[rev-vdW-DF2] adsorbed SiH4 reacting with adsorbed F to give adsorbed SiH3 plus adsorbed HF on the Si-terminated (10-12) surface of NbSi2 precovered with 16.3 F per nm², simulation cell of 1.53 nm² in the surface plane (remark: not checked against measurements; the surface itself rearranges; it may split as it lands; the layer rearranges into a higher form than its reference, and a lower one may exist; the layer has a lower arrangement that the search missed; may include a further rebuilding of the surface): ΔEr (each adsorbed species calculated separately) = 1.35 eV
[rev-vdW-DF2] the reaction HfBr2* → HfBr* + Br* on Hf/N-terminated HfN(100) (remark: this method puts whole depositions too far uphill): ΔEr (each adsorbed species calculated separately) = 0.88 eV
[rev-vdW-DF2] the reaction AlHI* → AlH* + I* on Al/Cu-terminated η2-CuAl(001) (axes b < c < a) (remark: this method puts whole depositions too far uphill): ΔEr (each adsorbed species calculated separately) = -0.19 eV
[r2SCAN+rVV10] 4H-SiC(0001), with one H on each top Si atom, etch step (*C)SiF3 + HF(g) → *CH + SiF4(g) (HF breaking the last Si-C back bond; once the site has reacted with 2 HF), 0.98 nm² cell (remark: not checked against measurements; may include the relief of strain in an etched pit; on the hexagonally stacked one of this polytype's two terraces; other bonds change too): ΣE(isolated products) − ΣE(isolated reactants) = -3.09 eV, reaction energy from separated reactants to adsorbed products = -3.44 eV, desorption energy E_des of the volatile product = 0.34 eV
[rev-vdW-DF2] the reaction SiClN(CH3)2* → N(CH3)2* + SiCl* on Si-terminated Mo5Si3(110) (remark: not checked against measurements): ΔEr (each adsorbed species calculated separately) = -0.33 eV
[r2SCAN+rVV10] fluorine-terminated bixbyite-type In2O3(111) with a F surface density of 10.1 nm⁻², etch step HBr(g) → Br (on 1 In) + H (on 1 O) (HBr splitting its H-Br bond, starting over In and O), lateral cell area of 1.78 nm² (remark: not checked against measurements; the surface has many forms, and lower ones may exist): product energy with respect to the separated reactants = -1.08 eV
[RPBE//r2SCAN+rVV10] OH-covered a-SiO2 with 4.1 OH nm⁻², reaction O-H* + O-VOCl2* → (O)2VOCl* + HCl (later ligand exchange; following O-H* + VOCl3 → O-VOCl2* + HCl; the grafted V is bonded to one O of the surface), 1.45 nm² slab cell (remark: not checked against measurements; one patch of a glass that a learned potential made): E_rxn to fully separated products = 0.43 eV, ΔE(ads. products), pre-desorption reaction energy = 0.39 eV, desorption energy of the gas-phase product = 0.05 eV
[RPBE//r2SCAN+rVV10] (100)-oriented HfF4 surface, ligand transfer F* + TiCl4 → Cl* + TiFCl3, which hands Cl to a top Hf atom (originally bonded to 6 F; already with 2 Cl in place of as many F), lateral cell area of 1.52 nm² (remark: not checked against measurements; other bonds change too): energy change of reaction, separated reactants to products after desorption = 1.02 eV, reaction energy from the separated reactants to the adsorbed products, before desorption = 1.18 eV, desorption energy of the volatile product = -0.16 eV
[optB88-vdW//rev-vdW-DF2] reaction ZrI4* + AlCl3* → AlCl3I* + ZrI3* on Al-terminated D023-ZrAl3(110) (remark: this method puts whole depositions too far uphill): ΔEr (each adsorbed species calculated separately) = 1.09 eV
[HSE06-D3(BJ)//r2SCAN+rVV10 with a ωB97M-V cluster correction] (110) surface of silicon with every outermost atom terminated by a single hydrogen atom, etch step (*Si)Si(OH)3 + H2O(g) + H2O(g) → *SiH + H2O(g) + Si(OH)4(g) (H2O breaking the last Si-Si back bond, with a second H2O as the proton's relay; once the site has reacted with 2 H2O), periodic slab with a lateral area of 1.25 nm² (remark: not checked against measurements; may include the relief of strain in an etched pit): ΣE(isolated products) − ΣE(isolated reactants) = -2.47 eV, reaction energy from separated reactants to adsorbed products = -3.19 eV, desorption energy E_des of both gas-phase products = 0.72 eV
[rev-vdW-DF2] AlH2(CH3)* dissociation into AlH2* and CH3* on the Al/Ru-terminated RuAl(110) surface (remark: this method puts whole depositions too far uphill; a bond is so stretched that an adsorbate may be little more than its pieces): ΔEr (each adsorbed species calculated separately) = 0.80 eV
[rev-vdW-DF2] Al–CH3CH(CH2)CH3 bond scission in Al(CH3CH(CH2)CH3)2* giving Al(CH3CH(CH2)CH3)* + CH3CH(CH2)CH3* on Al-terminated Ni2Al3(10-11) (remark: this method puts whole depositions too far uphill): ΔEr (each adsorbed species calculated separately) = -0.65 eV